Q: What does r2SCAN+rVV10 give for a free-standing (211) slab of antipolar orthorhombic (Pbca) HfO₂ with 2 cation layers (10.0 x 5.2 x 5.0 Å reference cell for hkl, uncovered surfaces) (remark: not checked against measurements)?
A: The average bond length d_avg in cation layer 1 from the surface (mean of both sides of the slab) is 2.106 Å.

Task: estimate the r2SCAN+rVV10 result for a free-standing (001) film of 6 cation layers cut from monoclinic (P21/c) Hf0.5Zr0.5O2 (Hf and Zr in alternate planes, with 2 NH3 taken up on each face per 27 Å² cell) (remark: not checked against measurements; sensitive to the arrangement of H).
Answer: avg. bond length (cation layer no. 1 from the higher-vacuum-level surface) 2.146 Å, avg. bond length (cation layer no. 2 from the higher-vacuum-level surface) 2.133 Å, avg. bond length (cation layer no. 3 from the higher-vacuum-level surface) 2.134 Å, avg. bond length (cation layer no. 4 from the higher-vacuum-level surface) 2.134 Å, avg. bond length (cation layer no. 5 from the higher-vacuum-level surface) 2.133 Å and avg. bond length (cation layer no. 6 from the higher-vacuum-level surface) 2.145 Å

Q: What does r2SCAN+rVV10 give for a free-standing (001) film of 6 cation layers cut from monoclinic (P21/c) ZrO2 (in-plane lattice relaxed, with areas as cut, bare) (remark: not checked against measurements; the film left that phase as it relaxed, and what it became depends on the search)?
A: The average bond length d_avg in cation layer 1 from the surface (mean of both sides of the slab) is 2.075 Å, the average bond length d_avg in cation layer 2 from the surface (mean of both sides of the slab) is 2.120 Å and the average bond length d_avg in cation layer 3 from the surface (mean of both sides of the slab) is 2.130 Å.

Task: estimate the r2SCAN+rVV10 result for an unsupported (112̄0) nanosheet of 3 cation layers taken from the wurtzite polymorph of ZnO (P6_3mc) (without adsorbed species) (remark: not checked against measurements).
Answer: average bond length d_avg in cation layer 1 from the surface (mean of both sides of the slab) 1.895 Å and average bond length d_avg in cation layer 2 from the surface (mean of both sides of the slab) 1.970 Å

Task: estimate the r2SCAN+rVV10 result for an unsupported (101̄0) nanosheet of 6 cation layers taken from the wurtzite polymorph of GaN (P6_3mc) (biaxially strained by +2%, no adsorbates) (remark: not checked against measurements).
Answer: average bond length d_avg in cation layer 1 from the surface (mean of both sides of the slab) 1.900 Å, average bond length d_avg in cation layer 2 from the surface (mean of both sides of the slab) 1.956 Å and average bond length d_avg in cation layer 3 from the surface (mean of both sides of the slab) 1.967 Å

Task: estimate the r2SCAN+rVV10 result for free-standing Al₂O₃(100) (θ parent phase, C2/m, thickness of 2 cation layers) (11.8 x 2.9 x 5.6 Å reference cell for hkl, uncovered surfaces) (remark: not checked against measurements).
Answer: average bond length d_avg in cation layer 1 from the surface (mean of both sides of the slab) 1.836 Å

Q: What does r2SCAN+rVV10 give for a substrate-free ultrathin film of anatase-type TiO₂ (parent space group I41/amd, (001) orientation, 3 cation layers) (without adsorbed species) (remark: not checked against measurements)?
A: The average bond length d_avg in cation layer 1 from the surface (mean of both sides of the slab) is 1.880 Å and the average bond length d_avg in cation layer 2 from the surface (mean of both sides of the slab) is 1.944 Å.

Task: estimate the r2SCAN+rVV10 result for an unsupported (101̄0) nanosheet of 7 cation layers taken from the wurtzite polymorph of AlN (P6_3mc) (without adsorbed species) (remark: not checked against measurements).
Answer: average bond length d_avg in cation layer 1 from the surface (mean of both sides of the slab) 1.840 Å, average bond length d_avg in cation layer 2 from the surface (mean of both sides of the slab) 1.888 Å, average bond length d_avg in cation layer 3 from the surface (mean of both sides of the slab) 1.888 Å and average bond length d_avg in cation layer 4 from the surface (mean of both sides of the slab) 1.888 Å

Task: estimate the r2SCAN+rVV10 result for a freestanding (110) film of cubic-phase CeO₂ (fluorite, space group Fm-3m) with a thickness of 8 cation layers (surface oxygen replaced by chlorine (2 Cl per O), 1 O exchanged per side per 42 Å²) (remark: not checked against measurements).
Answer: average bond length d_avg in cation layer 1 from the surface (mean of both sides of the slab) 2.338 Å, average bond length d_avg in cation layer 2 from the surface (mean of both sides of the slab) 2.352 Å, average bond length d_avg in cation layer 3 from the surface (mean of both sides of the slab) 2.351 Å and average bond length d_avg in cation layer 4 from the surface (mean of both sides of the slab) 2.349 Å

Q: What does r2SCAN+rVV10 give for a free-standing (001) film of 7 cation layers cut from α-PbO2-type (Pbcn) SnO2 (indexed on a 4.7 × 5.7 × 5.2 Å cell, bare) (remark: not checked against measurements)?
A: The average bond length d_avg in cation layer 1 from the surface (mean of both sides of the slab) is 2.042 Å, the average bond length d_avg in cation layer 2 from the surface (mean of both sides of the slab) is 2.059 Å, the average bond length d_avg in cation layer 3 from the surface (mean of both sides of the slab) is 2.065 Å and the average bond length d_avg in cation layer 4 from the surface (mean of both sides of the slab) is 2.063 Å.

Q: What does r2SCAN+rVV10 give for a free-standing (-201) film of 6 cation layers cut from β (C2/m) Ga2O3 (indexed on a 12.2 × 3.0 × 5.8 Å cell, 2×1 cell, with 4 HF taken up on each face per 45 Å² cell) (remark: not checked against measurements)?
A: The average bond length d_avg in cation layer 1 from the surface (mean of both sides of the slab) is 1.965 Å, the average bond length d_avg in cation layer 2 from the surface (mean of both sides of the slab) is 1.921 Å and the average bond length d_avg in cation layer 3 from the surface (mean of both sides of the slab) is 1.932 Å.